First-principles data

r2SCAN+rVV10 gives a free-standing (011) film of 8 cation layers cut from polar orthorhombic (Pca21) Hf0.5Zr0.5O2 (polar axis c, Hf and Zr in alternate planes, in-plane lattice relaxed, with areas as cut, with 1 × (OH⁻ added on the positive face and H⁺ added on the negative face) per 37 Å² cell) (remark: not checked against measurements) a mean nearest-neighbor cation–anion distance in cation layer 1 from the polarization's positive face of 2.077 angstrom, a mean nearest-neighbor cation–anion distance in cation layer 2 from the polarization's positive face of 2.131 angstrom, a mean nearest-neighbor cation–anion distance in cation layer 3 from the polarization's positive face of 2.141 angstrom, a mean nearest-neighbor cation–anion distance in cation layer 4 from the polarization's positive face of 2.135 angstrom, a mean nearest-neighbor cation–anion distance in cation layer 5 from the polarization's positive face of 2.133 angstrom and a mean nearest-neighbor cation–anion distance in cation layer 6 from the polarization's positive face of 2.134 angstrom.

r2SCAN+rVV10 gives the 5-cation-layer free-standing (111) slab of cubic P-43m ZrO2 (with 2 × (O replaced by NH) on each face per 45 Å² cell) (remark: not checked against measurements; the film left that phase as it relaxed, and what it became depends on the search) a bond length averaged over cation layer 1 as counted from each of the two surfaces of 2.193 angstrom, a bond length averaged over cation layer 2 as counted from each of the two surfaces of 2.166 angstrom and a bond length averaged over cation layer 3 as counted from each of the two surfaces of 2.166 angstrom.

r2SCAN+rVV10 gives a freestanding (001)-oriented HfO2 thin film 6 cation layers thick, cut from the ferroelectric orthorhombic Pca2_1 phase (polar axis c, in-plane lattice relaxed, with areas as cut, with 1 × (OH⁻ added on the positive face and H⁺ added on the negative face) per 26 Å² cell) (remark: not checked against measurements) a mean nearest-neighbor cation–anion distance in cation layer 1 from the polarization's positive face of 2.077 angstrom, a mean nearest-neighbor cation–anion distance in cation layer 2 from the polarization's positive face of 2.132 angstrom, a mean nearest-neighbor cation–anion distance in cation layer 3 from the polarization's positive face of 2.129 angstrom, a mean nearest-neighbor cation–anion distance in cation layer 4 from the polarization's positive face of 2.129 angstrom, a mean nearest-neighbor cation–anion distance in cation layer 5 from the polarization's positive face of 2.129 angstrom and a mean nearest-neighbor cation–anion distance in cation layer 6 from the polarization's positive face of 2.094 angstrom.

r2SCAN+rVV10 predicts that a freestanding anatase (I41/amd) TiO2 (101) slab with 4 cation layers (2×1 cell, with 5 H2O taken up on each face per 39 Å² cell) (remark: not checked against measurements) has a bond length averaged over cation layer 1 as counted from each of the two surfaces of 1.942 angstrom and a bond length averaged over cation layer 2 as counted from each of the two surfaces of 1.944 angstrom.

r2SCAN+rVV10 predicts that an isolated slab of 10 cation layers cleaved from bulk rutile GeO2 (P42/mnm) along the (100) plane (bare) (remark: not checked against measurements) has a bond length averaged over cation layer 1 as counted from each of the two surfaces of 1.861 angstrom, a bond length averaged over cation layer 2 as counted from each of the two surfaces of 1.885 angstrom, a bond length averaged over cation layer 3 as counted from each of the two surfaces of 1.888 angstrom, a bond length averaged over cation layer 4 as counted from each of the two surfaces of 1.888 angstrom and a bond length averaged over cation layer 5 as counted from each of the two surfaces of 1.887 angstrom.

r2SCAN+rVV10 predicts that a cubic AlN (100) slab model (rock salt, Fm-3m, 12 cation layers, no substrate) (bare) (remark: not checked against measurements) has a bond length averaged over cation layer 1 as counted from each of the two surfaces of 2.011 angstrom, a bond length averaged over cation layer 2 as counted from each of the two surfaces of 2.022 angstrom, a bond length averaged over cation layer 3 as counted from each of the two surfaces of 2.014 angstrom, a bond length averaged over cation layer 4 as counted from each of the two surfaces of 2.015 angstrom, a bond length averaged over cation layer 5 as counted from each of the two surfaces of 2.015 angstrom and a bond length averaged over cation layer 6 as counted from each of the two surfaces of 2.015 angstrom.

r2SCAN+rVV10 predicts that a substrate-free alpha-Al2O3 film (R-3c corundum) with (11-20) orientation and 6 layers of cations (indexed on a 4.8 × 4.8 × 13.0 Å cell, at -2% biaxial strain, bare) (remark: not checked against measurements) has a bond length averaged over cation layer 1 as counted from each of the two surfaces of 1.832 angstrom, a bond length averaged over cation layer 2 as counted from each of the two surfaces of 1.872 angstrom and a bond length averaged over cation layer 3 as counted from each of the two surfaces of 1.880 angstrom.

r2SCAN+rVV10 gives an unsupported w-GaN(0001) film (P6_3mc, 3 cation layers) (bare, faces named by its polarization as cut) (remark: not checked against measurements; the film left that phase as it relaxed, and what it became depends on the search) a mean nearest-neighbor cation–anion distance in cation layer 1 from the polarization's positive face of 1.841 angstrom, a mean nearest-neighbor cation–anion distance in cation layer 2 from the polarization's positive face of 1.840 angstrom and a mean nearest-neighbor cation–anion distance in cation layer 3 from the polarization's positive face of 1.841 angstrom.

r2SCAN+rVV10 gives an unsupported w-ZnO(11-20) film (P6_3mc, 10 cation layers) (with 3 HF taken up on each face per 29 Å² cell) (remark: not checked against measurements) a bond length averaged over cation layer 1 as counted from each of the two surfaces of 2.007 angstrom, a bond length averaged over cation layer 2 as counted from each of the two surfaces of 1.969 angstrom, a bond length averaged over cation layer 3 as counted from each of the two surfaces of 1.970 angstrom, a bond length averaged over cation layer 4 as counted from each of the two surfaces of 1.969 angstrom and a bond length averaged over cation layer 5 as counted from each of the two surfaces of 1.969 angstrom.

r2SCAN+rVV10 gives a β-Ga2O3 film (C2/m phase, (001) orientation, free-standing, 6 cation layers) (indexed on a 12.2 × 3.0 × 5.8 Å cell, 2×1 cell, with 2 HF taken up on each face per 37 Å² cell) (remark: not checked against measurements) a bond length averaged over cation layer 1 as counted from each of the two surfaces of 1.914 angstrom, a bond length averaged over cation layer 2 as counted from each of the two surfaces of 1.931 angstrom and a bond length averaged over cation layer 3 as counted from each of the two surfaces of 1.930 angstrom.